First-principles data

Task: estimate the hybrid DFT (HSE06) result for KAlTe2 [I4/mcm].
Answer: calculated minimum direct band gap 2.54 eV

Task: estimate the hybrid DFT (HSE06) result for Ca3TeO6 [R-3].
Answer: calculated minimum direct band gap 5.39 eV